magnesium cobalt pyrophosphate (space group P-1, triclinic) by r²SCAN+U => magnitude of the Co quadrupole coupling constant 79.9 MHz, highest Co NQR frequency 15.7 MHz
EuCu (space group Pnma) by r2SCAN => magnitude of the Cu quadrupole coupling constant 19.2 MHz, highest Cu NQR frequency 11.0 MHz
Pr2Co2Al (space group Immm, orthorhombic) by r2SCAN => magnitude of the Al quadrupole coupling constant 7.14 MHz, highest Al NQR frequency 2.01 MHz
Ca2Co2Ga3 (space group C2/m, monoclinic) by r2SCAN => magnitude of the Co quadrupole coupling constant 50.7 MHz, highest Co NQR frequency 9.93 MHz
Sc3Ir2PdAl3 (space group P-62m, hexagonal) by r2SCAN => magnitude of the Al quadrupole coupling constant 2.24 MHz, highest Al NQR frequency 0.605 MHz
Ti2InC (space group R-3m, rhombohedral) by r2SCAN => magnitude of the In quadrupole coupling constant 470 MHz, highest In NQR frequency 78.4 MHz, EFG Vzz (C) 0.15 ×10²¹ V/m², (Vxx − Vyy)/Vzz at the C site 0.00
CuScTe2 (space group P3m1, trigonal) by r²SCAN+rVV10 => magnitude of the Sc quadrupole coupling constant 0.230 MHz, highest Sc NQR frequency 0.049 MHz
Sc2HfNi4Si4 (space group Immm) by r2SCAN => magnitude of the Hf quadrupole coupling constant 311 MHz, highest Hf NQR frequency 66.2 MHz, EFG Vzz (Ni) -3.00 ×10²¹ V/m², (Vxx − Vyy)/Vzz at the Ni site 0.42, magnitude of the Ni quadrupole coupling constant 11.7 MHz, highest Ni NQR frequency 6.04 MHz
TiVGaC (space group P-6m2, hexagonal) by r2SCAN => magnitude of the V quadrupole coupling constant 0.120 MHz, highest V NQR frequency 0.026 MHz, EFG Vzz (C) 0.08 ×10²¹ V/m², (Vxx − Vyy)/Vzz at the C site 0.00
C16H13IN2S (space group P-1, triclinic) by r²SCAN+rVV10 => magnitude of the I quadrupole coupling constant 34.0 MHz, highest I NQR frequency 9.75 MHz
HfTiAs2 (space group P-3m1, trigonal) by r2SCAN => magnitude of the Ti quadrupole coupling constant 33.7 MHz, highest Ti NQR frequency 7.21 MHz, EFG Vzz (As) 2.11 ×10²¹ V/m², (Vxx − Vyy)/Vzz at the As site 0.00, magnitude of the As quadrupole coupling constant 15.9 MHz, highest As NQR frequency 7.93 MHz
barium zirconium selenide (space group C222_1, orthorhombic) by r²SCAN+rVV10 => magnitude of the Zr quadrupole coupling constant 25.1 MHz, highest Zr NQR frequency 7.49 MHz
CsRb2Tl3Br6 (space group C2/m) by r²SCAN+rVV10 => magnitude of the Rb quadrupole coupling constant 3.66 MHz, highest Rb NQR frequency 1.83 MHz
VMo2Al (space group Ama2, orthorhombic) by r2SCAN => magnitude of the Al quadrupole coupling constant 0.892 MHz, highest Al NQR frequency 0.242 MHz
Sr2Ag3Ga4Al (space group P-4m2, tetragonal) by r2SCAN => magnitude of the Al quadrupole coupling constant 3.46 MHz, highest Al NQR frequency 1.04 MHz
GdLuCu2Ge2 (space group P3m1, trigonal) by r2SCAN => magnitude of the Lu quadrupole coupling constant 177 MHz, highest Lu NQR frequency 38.0 MHz
RbCuPuCl5 (space group C2/c, monoclinic) by r²SCAN+U => magnitude of the Cu quadrupole coupling constant 4.50 MHz, highest Cu NQR frequency 2.32 MHz
Y4Ni2GaGe4 (space group C2/m, monoclinic) by r2SCAN => magnitude of the Ga quadrupole coupling constant 25.3 MHz, highest Ga NQR frequency 13.1 MHz
Zr3Zn2Ga (space group Cmmm, orthorhombic) by r2SCAN => magnitude of the Ga quadrupole coupling constant 19.8 MHz, highest Ga NQR frequency 9.91 MHz
Na2Sc(CO3)(PO4) (space group P2_1/m, monoclinic) by r2SCAN => magnitude of the Sc quadrupole coupling constant 9.05 MHz, highest Sc NQR frequency 1.87 MHz, EFG Vzz (C) 3.07 ×10²¹ V/m², (Vxx − Vyy)/Vzz at the C site 0.33, EFG Vzz (P) -1.28 ×10²¹ V/m², (Vxx − Vyy)/Vzz at the P site 0.27
CsSb(PO4)2 (space group P-3, trigonal) by r2SCAN => magnitude of the Sb quadrupole coupling constant 3.65 MHz, highest Sb NQR frequency 1.10 MHz, EFG Vzz (P) -5.59 ×10²¹ V/m², (Vxx − Vyy)/Vzz at the P site 0.00
C18H26Lu2N2O20 (space group P-1) by r²SCAN+rVV10 => magnitude of the Lu quadrupole coupling constant 592 MHz, highest Lu NQR frequency 124 MHz
RbBiSn2Cl8 (space group P-1, triclinic) by r²SCAN+rVV10 => magnitude of the Bi quadrupole coupling constant 121 MHz, highest Bi NQR frequency 19.6 MHz, EFG Vzz (Sn) -16.0 ×10²¹ V/m², (Vxx − Vyy)/Vzz at the Sn site 0.17
SrMg2N2 (space group P-3m1, trigonal) by r2SCAN => magnitude of the Mg quadrupole coupling constant 4.94 MHz, highest Mg NQR frequency 1.48 MHz, EFG Vzz (N) 0.29 ×10²¹ V/m², (Vxx − Vyy)/Vzz at the N site 0.00, magnitude of the N quadrupole coupling constant 0.146 MHz, highest N NQR frequency 0.109 MHz